Computed values

Compound; Symmetry; Case; Theory; Remark; Result
HfCrS₂Te₂; P2/m; -; r2SCAN+rVV10; -; net magnetic moment μ 0.43 μB per atom
In2Al3As3Sb2; I-4m2; -; HSE06; -; "lattice parameter a 6.039 Å; lattice parameter b 6.039 Å; lattice parameter c 30.25 Å; mass density 4.690 g/cc; average nearest-neighbor distance 2.589 Å; mean separation ⟨d⟩ between indium and its 4 closest neighbors 2.639 Å"
La₂Ir₃Hg; R3̄m; -; r2SCAN; -; volume per atom 20.2 Å³ per atom
RuIr₂Si₂; P3̄m1; (101̄1) surface plane, 11.4 Å film; WC; doubtful: it includes the strain energy of another functional's geometry; surface energy per unit area 2.29 J m⁻²
TiCuAl; P-6m2; (11-20) surface, 4.2 Å film; LDA; -; D(E) averaged from about 0.2 eV below to about 0.2 eV above EF 1.332 states/eV per atom
Cs₂ZrCl₄Br₂; C2/m; (110) surface plane, 12.7 Å film; HSEsol; -; electron affinity 2.39 eV
Fe₂NiGa inverse Heusler alloy; -; neutral Fe_Ga, 32-atom cell, from the pure elements; PBEsol; -; formation energy E_f 0.91 eV
ZrNbGa; P4/nmm; -; PBEsol; -; volume per atom 18.4 Å³ per atom
BaPd₂SnSb; P2₁/m; (010) surface plane, 9.3 Å film; BEEF-vdW; -; vacuum work function 4.00 eV
Pb₄SSe₂Te; P1̄; -; HSE06; -; "calculated widest band gap in the vicinity of the Fermi level 1.100 eV; calculated highest occupied to lowest unoccupied eigenvalue gap 1.100 eV"
Ag₂GeS₃; Cmc2₁; Br_S (next to 1 Ge), 1 in 24; AM05; doubtful: it includes the strain energy of another functional's geometry; substitution energy E_sub 0.33 eV
Mg₄RuRhIrAu; P2/m; -; PET-OMAD-S (machine-learned potential); -; "Voigt–Reuss–Hill shear modulus 59.82 GPa; Young's modulus (Voigt–Reuss–Hill average) 154.7 GPa; maximum zone-centre vibrational frequency of the computational cell 336.4 1/cm; excess enthalpy over a mechanical mixture of R3̄m Mg₄Rh₂IrAu and R3̄m Mg₄Ru₂IrAu -1.868 meV/atom; νH 0.293; longitudinal wave velocity of the polycrystalline aggregate 4.633 km/s"